formula; method; remark; Schottky barrier height for electrons [eV]; Schottky barrier height for holes [eV]
TaS2 on InP(001); r2SCAN with HSE06 band edges; this method failed its lab check; 0.34; 0.99